{"formula": "CaVO2", "sg": "R-3m, #166", "xc": "r2SCAN+U", "maximum local magnetic moment [μB]": 2.20, "saturation magnetization [T]": 0.00, "energy by which FM order is favored over the best competing order [meV per magnetic atom]": -129}
{"formula": "BaY2GeO3N2", "sg": "Fmmm, #69", "xc": "PBE0", "theoretical bandgap energy [eV]": 4.14}
{"formula": "CoGeO4", "sg": "P-421m, #113", "xc": "r2SCAN", "V/N [A^3/atom]": 8.9}
{"formula": "La3Os4Ir2", "sg": "P-3m1", "xc": "the RPA on formation and cohesion (on r2SCAN's orbitals)", "formation energy in the random phase approximation [eV atom⁻¹]": -0.19}
{"formula": "Ca2Pd2Ge", "sg": "Cmce, #64", "xc": "r2SCAN+rVV10", "V/N [A^3/atom]": 21.1}
{"formula": "Co2GeSi", "sg": "P21", "xc": "r2SCAN", "bulk modulus B [GPa]": 209}
{"formula": "Ba4AgSc2O7Br2", "sg": "I4mm", "xc": "r2SCAN+rVV10", "net magnetization [Bohr magnetons per atom]": 0.00}
{"formula": "TiP2O7", "sg": "P21/c, #14", "xc": "HSE06", "theoretical minimum vertical gap between the valence and conduction bands [eV]": 4.79}
{"formula": "Si33C31", "sg": "Pm", "xc": "r2SCAN", "bulk modulus B [GPa]": 219}
{"formula": "BiNb2O6", "sg": "C2/c, #15", "xc": "r2SCAN", "V/N [A^3/atom]": 13.0}
{"formula": "Cs2NiTe3", "sg": "Cmcm, #63", "xc": "r2SCAN+rVV10", "density [g/cm³]": 5.00, "energy above the convex hull of competing phases [meV/atom]": 40, "atomization energy per atom [eV atom⁻¹]": 3.09}
{"formula": "CoAlTe3", "sg": "R3m, #160", "xc": "r2SCAN+rVV10", "net magnetization [Bohr magnetons per atom]": 0.00}